DFT results

- zinc-blende TlBi(110), 14.5 Å thick film: r²SCAN+SOC (remark: doubtful: the cells may differ in a second way, such as a distortion that only some of them made, so their differences needn't come from the stated change) average DOS within approximately ±0.2 eV of the Fermi level 0.175 states/eV per atom
- ilmenite-type MgSnO3 (R-3), (11-20) surface, 10.7 Å film: r²SCAN+D3(BJ)-ATM ionisation energy 7.05 eV
- Ti₄SnGeO₁₂ (C222, No. 21): AM05 calculated energy band gap 3.35 eV
- KCuH₃ (I4/mcm, No. 140), yttrium substitutional on potassium (YK), 1/8 substitution: r²SCAN+SOC substitutional energy -2.27 eV